compound  method  remark  result
isolated Mo adatom on Mo(110) with in-surface Ag at a concentration of 1/4 ML  r2SCAN+rVV10  this method missed its lab check on metal adatoms; the added element's arrangement is assumed  adsorption energy from the free atom (negative if bound) -4.845 eV
the reaction SiBr3CH3* → SiBr2CH3* + Br* on Si-terminated C54-TiSi2(111)  harmonic transition-state theory on optB88-vdW//rev-vdW-DF2  the same calculation in rev-vdW-DF2 missed its lab check on barriers  log10 of the forward rate constant in s⁻¹ (200 °C) 7.0; log10 of the forward rate constant in s⁻¹ (300 °C) 8.0; log10 of the forward rate constant in s⁻¹ (400 °C) 8.7; log10 of the backward rate constant in s⁻¹ (300 °C, per site at unit coverages) 1.9; log10 of the reaction probability per collision from the gas (300 °C) -4.1